First-principles data

rev-vdW-DF2 gives the elementary step cyclo[CH2CH2CH2CH2CH2CH]* → cyclo[CH2CH2CH2CH2CHCH]* + H* on the Pt(111) surface (remark: this method missed its lab check) an activation energy from the adsorbed reactant of 0.76 eV.